Computed values

| formula | symmetry | system | functional | remark | result |
|---|---|---|---|---|---|
| Cu3SbSe4 | I-42m, no. 121 | - | DFT (PBE) | doubtful: the average over energy may be far from the value at the Fermi level itself, and can even change the other way | electronic density of states near the Fermi level (within about 0.4 eV) 0.434 states/eV per atom |
| TaNbC2 | P4/mmm, no. 123 | Ti_Ta, doped with 25% titanium | r2SCAN meta-GGA | - | electronic density of states near the Fermi level (within about 0.4 eV) 0.329 states/eV per atom |
| tetragonal WSi2 | I4/mmm | under +2% of biaxial strain in the (001) plane | r2SCAN meta-GGA | - | electronic density of states near the Fermi level (within about 0.4 eV) 0.101 states/eV per atom |
| hexagonal antiperovskite LiBa3N | - | - | PBEsol+D3(BJ) | - | electronic density of states near the Fermi level (within about 0.4 eV) 0.804 states/eV per atom |
| Ag3Zn3Sn2 | Pmm2 | Al substituting for Sn (site 2 of 2), 1 in 8 | r2SCAN meta-GGA | doubtful | electronic density of states near the Fermi level (within about 0.4 eV) 0.258 states/eV per atom |
| Co3NiB2 | Cmmm, no. 65 | Pt_Co (site 3 of 3), doped with 16.7% platinum | r2SCAN meta-GGA | - | electronic density of states near the Fermi level (within about 0.4 eV) 0.672 states/eV per atom; near-EF spin polarization -52.82 %; net μ_spin per cell 7.182 μB; maximum spin magnetic moment on a single atom 1.516 μB |
| SnPtSSe3 | P3m1, no. 156 | Sb_Se (site 1 of 3), 1/12 substitution | PBE+D3(BJ) | - | electronic density of states near the Fermi level (within about 0.4 eV) 0.290 states/eV per atom |
| Co3NiSi4 | R3, no. 146 | Au_Ni, 1/4 substitution | DFT (PBEsol) | - | electronic density of states near the Fermi level (within about 0.4 eV) 0.367 states/eV per atom |